Within MACE-MPA-0 (machine-learned potential), rhombohedral GeNb₂O₆ (R3, rhombohedral) is found to have a compression modulus of 54 GPa.
orthorhombic ordered Hf₀.₅Ti₀.₅Ga₂ (Pmmm, orthorhombic) was studied in PET-OMat-S (machine-learned potential), where its compression modulus equals 93 GPa.